formula; system; method; d(Al–Si) [Å]; Al–Cl distance (center to ligand) [Å]; Cl–Al–Cl angle [°]; minimum Cl-Al-Si angle [°]; largest ∠Cl–Al–Si [°]
gaseous Al(SiH3)Cl2; name: dichloro(silyl)aluminium; ωB97X-D3(BJ); 2.417; 2.087; 117; 121; 122